Computed values

Crystal  Space group  System  Theory  Remark  Result
Ag2HgSeI2  Cmc21, no. 36  -  r2SCAN meta-GGA  -  elastic Debye temperature θ_D 100.7 K
VCr3Rh20  Fmm2  -  r²SCAN+rVV10  -  DOS near E_F (about ±0.4 eV) 1.103 states/eV per atom; ΔE_mix vs. P-62m CrRh5 and P-62m VRh5 -1.551 meV/atom
Sr6GeN2  C2/m, no. 12  -  r²SCAN+D3(BJ)  -  DOS near E_F (about ±0.2 eV) 0.517 states/eV per atom
ordered Zr0.5Ti0.5NiSi  Amm2, no. 38  -  r2SCAN meta-GGA  doubtful: two programs disagree under PBEsol  lattice parameter a 3.626 angstrom; b-axis lattice constant 3.534 angstrom; unit-cell edge length c 13.77 angstrom
Zn3SSeTe  Imm2  -  sX-LDA  -  theoretical largest eigenvalue gap in the neighborhood of the Fermi level 1.919 eV; theoretical energy of the lowest unoccupied state relative to the highest occupied state 1.919 eV
Mg2Zr2Ti  I4/mmm, no. 139  neutral Zr self-interstitial, relative to the pure elements, supercell of 65 atoms  DFT-LDA  doubtful: it includes the strain energy of another functional's geometry  formation enthalpy 2.25 eV
MnCo2Sn  Fm-3m  W substituting for Mn, 1 in 8  r2SCAN meta-GGA  -  lattice parameter a 5.975 angstrom; average nearest-neighbor distance at the 8-coordinate dopant site 2.537 angstrom; relative change in mean atomic volume 1.252 %
Zr5Al2Sb  Fmmm, no. 69  -  HSE06 hybrid DFT  doubtful: the average over energy may be far from the value at the Fermi level itself, and can even change the other way  DOS near E_F (about ±0.4 eV) 0.790 states/eV per atom
In2MnTeO8  Cmmm, no. 65  Cd substitutional on In, 1 in every 4 substituted  PBEsol+DMFT  -  largest persistent d-electron local moment in the paramagnet 2.990 μ_B; largest instantaneous d-electron local moment 3.202 μ_B
Cu4GaP10  R3m  Co substituting for Cu (6-fold site), 1 in 8  r2SCAN meta-GGA  -  DOS near E_F (about ±0.4 eV) 0.261 states/eV per atom; spin polarization near E_F 1.07 %; net μ_spin per cell 2.816 μ_B; maximum site-projected spin moment 2.139 μ_B
ZrPtSe2Te2  P-3m1  neutral Te vacancy, 24-atom cell, from the pure elements  mBEEF  doubtful: it includes the strain energy of another functional's geometry  formation enthalpy 1.36 eV
Zr2InN  P63/mmc  F substituting for N, 1 in 8  r2SCAN meta-GGA  -  lattice parameter a 3.290 angstrom; unit-cell edge length c 15.03 angstrom; average nearest-neighbor distance at the 6-coordinate dopant site 2.432 angstrom; relative change in mean atomic volume 0.759 %
CeAl2Ge2  P-3m1, no. 164  -  r2SCAN meta-GGA  -  net magnetization 0.26 μB per atom
V2Fe4Ni3Pt3  I4/mmm, no. 139  -  r2SCAN meta-GGA  doubtful: it includes the strain energy of another functional's geometry  formation enthalpy -0.29 eV atom⁻¹
TiTa2  I4/mmm, no. 139  Hf substitutional on Ta, 1 in every 18 substituted  DFT (PBEsol)  -  DOS near E_F (about ±0.4 eV) 1.569 states/eV per atom
Al5NAs4  Cm  -  r²SCAN+D4  doubtful  reciprocal of the direction-averaged inverse hole effective mass 0.454 m₀
Cs3MnH5  I4/mcm, no. 140  K substitutional on Cs (8-fold site), 1 in every 12 substituted  B3PW91  -  theoretical largest eigenvalue gap in the neighborhood of the Fermi level 3.648 eV; theoretical energy of the lowest unoccupied state relative to the highest occupied state 3.648 eV; net μ_spin per cell 20 μ_B; maximum site-projected spin moment 4.384 μ_B
ordered In0.5Ga0.5As  P4/mmm, no. 123  -  DFT-LDA  -  bulk modulus B_0 77 GPa
(010)-oriented ordered Ga0.8Al0.2P0.6Sb0.4 surface  Cm, no. 8  slab thickness = 8.1 Å  DFT-LDA  -  electron affinity χ 4.22 eV
ZrNbV4  F-43m, no. 216  Hf substitutional on Zr, 1 in every 4 substituted  vdW-DF-cx  doubtful: it includes the strain energy of another functional's geometry  ΔE_sub -0.16 eV
(10-11)-oriented La4Ga2Al surface  R-3m, no. 166  slab thickness = 13.3 Å  r²SCAN+D3(BJ)  -  surface energy 1.03 J/m^2
HfZnGa6  P4/mmm, no. 123  neutral vacant Hf site, relative to the pure elements, supercell of 32 atoms  DFT (PBEsol)  -  formation enthalpy 1.94 eV
Sn7C  P-43m, no. 215  -  r²SCAN+rVV10  doubtful: it includes the strain energy of another functional's geometry  mixing enthalpy (reference states: Sn and C, both in space group Fd-3m) 401.7 meV/atom
Pt7Ni  Fm-3m, no. 225  neutral O interstitial, supercell size: 32 atoms  DFT (PBEsol)  -  DOS near E_F (about ±0.4 eV) 1.375 states/eV per atom; spin polarization near E_F -16.74 %; maximum site-projected spin moment 0.842 μ_B
Fr2Pd3Te4  Fmmm, no. 69  Ba substitutional on Fr, 1 in every 8 substituted  PET-MAD-S 1.6 (machine-learned potential)  -  ΔE_sub -0.98 eV
Co5Ga3Sn2  P21/m, no. 11  neutral Sn self-interstitial, supercell size: 40 atoms  BEEF-vdW  -  DOS near E_F (about ±0.4 eV) 0.959 states/eV per atom
Ag2CdGeTe4  I-4, no. 82  -  B1WC  -  theoretical energy of the lowest unoccupied state relative to the highest occupied state 0.734 eV
MgScPtCu  F-43m, no. 216  Ga substitutional on Pt, 1 in every 8 substituted  DFT (PBEsol)  -  DOS near E_F (about ±0.4 eV) 0.514 states/eV per atom
Rb4Zn2PbSn  Amm2, no. 38  neutral antisite Pb on the Zn sublattice, supercell size: 32 atoms  PBE0  doubtful  theoretical largest eigenvalue gap in the neighborhood of the Fermi level 0.991 eV; theoretical energy of the lowest unoccupied state relative to the highest occupied state 0.991 eV; net μ_spin per cell 2 μ_B
(110)-oriented Ca3CuN2O surface  P4/mmm, no. 123  slab thickness = 4.9 Å  r²SCAN+rVV10  -  theoretical energy band gap 0.00 eV
(100)-oriented HfTaC2 surface  P4/nmm, no. 129  slab thickness = 9.6 Å  HSE06 hybrid DFT  -  work function φ 3.61 eV
Sr3Ag2Zn2P4  P-3m1, no. 164  neutral vacant Ag site, relative to the pure elements, supercell of 33 atoms  DFT (PBEsol)  -  formation enthalpy 0.51 eV